Calculated properties

r²SCAN predicts that CdMg4ZnO6 (Cm) has a crystallographic density Dx of 4.104 g/cm^3, a mean nearest-neighbour (NN) spacing of 1.981 angstrom, an a-axis length of 11.98 angstrom, a b-axis lattice constant of 3.305 angstrom, a cell length c of 7.803 angstrom and a β (conventional cell) of 103.7 degrees.
r²SCAN predicts that Y3IrO7 (Cmcm) has a crystallographic density Dx of 6.768 g/cm^3, a mean nearest-neighbour (NN) spacing of 2.079 angstrom, an a-axis length of 10.46 angstrom, a b-axis lattice constant of 7.298 angstrom, a cell length c of 7.339 angstrom and a mean nearest-neighbour (NN) distance of yttrium for a coordination number of 4 of 2.277 angstrom.